DFT results

Rh5ZnIn4 (space group P4/mmm) was studied in r²SCAN, where its formation energy equals -0.52 eV/atom.
ZrLa$_3$As$_4$ (space group No. 65) was studied in r2SCAN+rVV10, where its formation energy equals -1.66 eV/atom.
Within r2SCAN+rVV10, Ag(NH$_3$)CN (space group No. 57) is found to have a formation energy of -0.05 eV/atom.
Ni$_6$Co$_2$Cr (space group No. 69) was studied in r²SCAN, where its formation energy equals 0.04 eV/atom.
Within r²SCAN, Ba3CaAl8 (space group R3m) is found to have a formation energy of -0.24 eV/atom.
ZnRb$_6$Br$_8$ (space group No. 148) was studied in r2SCAN+rVV10, where its formation energy equals -1.75 eV/atom.
Ti$_2$CrAg$_2$S$_6$ (space group No. 12) was studied in r²SCAN, where its formation energy equals -1.05 eV/atom.
Within r²SCAN, ThBeAcN$_3$ (space group No. 11) is found to have a formation energy of -1.47 eV/atom.
Within r2SCAN+rVV10, silver tungsten sulfide (Ag$_2$WS$_4$) (space group No. 121) is found to have a formation energy of -0.34 eV/atom.
CsCeS3 (space group C2/m) was studied in r2SCAN+rVV10, where its formation energy equals -1.68 eV/atom.
La$_6$As$_3$P$_2$Te (space group No. 12) was studied in r2SCAN+rVV10, where its formation energy equals -1.85 eV/atom.
Within r2SCAN+rVV10, NpAcK$_2$S$_4$ (space group No. 10) is found to have a formation energy of -2.06 eV/atom.
Within r2SCAN+U, WSb$_3$P$_6$O$_{24}$ (space group No. 146) is found to have a formation energy of -2.13 eV/atom.
Within r2SCAN+rVV10, Cs2Po2Se3 (space group C2/m) is found to have a formation energy of -0.73 eV/atom.
Within r2SCAN+rVV10, ZrTl$_3$Br$_7$ (space group No. 8) is found to have a formation energy of -1.22 eV/atom.
Mn3Sn2 (space group R-3m) was studied in r²SCAN, where its formation energy equals -0.05 eV/atom.